First-principles data

## gallium(II) telluride, 2D sheet, keeping the GaSe lattice
PBE results
mean distance to the nearest neighbour: 2.534 Å
height between the outermost atoms: 5.292 Å
mean distance from the Te site to its 3 nearest neighbours: 2.620 Å

## Al2B3N5 (C2), +3% biaxial strain in the (001) plane, other dimensions held
PBEsol results
mean distance to the nearest neighbour: 1.666 Å
shortest distance from Al to its first shell of neighbours: 1.875 Å
longest distance from Al to its first shell of neighbours: 1.897 Å

## nevskite (BiSe) (P-3m1), -4.5% biaxial strain in the (0001) plane, other dimensions held
PBE+D3(BJ) results
mean distance to the nearest neighbour: 2.883 Å
shortest distance from Se to its first shell of neighbours: 2.820 Å
longest distance from Se to its first shell of neighbours: 3.015 Å

## ordered Sn₀.₂₅Ge₀.₇₅S (C2/m), keeping the SnGe₃Se₄ lattice
r2SCAN results
mean distance to the nearest neighbour: 2.570 Å
mean distance from the S site to its 6 nearest neighbours: 2.874 Å